Simulation summary

orthorhombic Fe4CaAs3 in Pnma; DFT-r2SCAN; (ρλ)_max (worst transport axis) 64.4 ×10⁻¹⁶ Ω m²